We ran r²SCAN on TaRhIrAl (space group I-4m2) and found that its modulus of elasticity in shear is 100 GPa, its Young's modulus (Y) is 266 GPa, its Poisson's ratio σ is 0.33, its D_calc is 14.1 g/cm³, its inverse volume compressibility is 257 GPa and its elastic anisotropy (universal index) is 0.90.